Formula	System	Theory	Remark	Mean bond length of Zn [Å]	Shortest bond of Zn [Å]	Effective coordination number of Zn	Largest displacement of Zn from its ideal site [Å]	Mean bond length of Ti [Å]	Shortest bond of Ti [Å]
anatase TiO2 supercell of 12 formula units with 2 Zn and 4 Sb substituting for Ti	lowest arrangement found, stress-free, space group Cc	r2SCAN+rVV10	not checked against measurements	2.077	2.023	5.9	0.03	1.952	1.826